Simulation summary

With Meep, on r2SCAN, we obtain for Ni₁₆V₆Si₇ (Fm3̄m, No. 225) a wire-grid extinction ratio at 365 nm of 28.1 dB and a wire-grid transmittance at 365 nm of 67 %.
With Meep, on r2SCAN+rVV10, we obtain for Sn₄Pd₆Ca (R3̄m, No. 166) a wire-grid extinction ratio at 365 nm of 20.5 dB and a wire-grid transmittance at 365 nm of 64 %.
With Meep, on r2SCAN+D4, we obtain for 1T-rhodium ditelluride a wire-grid extinction ratio at 365 nm of 23.3 dB and a wire-grid transmittance at 365 nm of 66 %.
With Meep, on r2SCAN, we obtain for ZrHf₃N (Cm, No. 8) a wire-grid extinction ratio at 365 nm of 25.2 dB and a wire-grid transmittance at 365 nm of 66 %.